Computed values

formula, space group, method, bulk modulus in HSE06 [GPa], shear modulus in HSE06 [GPa], Young's modulus in HSE06 [GPa]
Bi2O6S, C2/c, hybrid DFT (HSE06), 62.8, 36, 91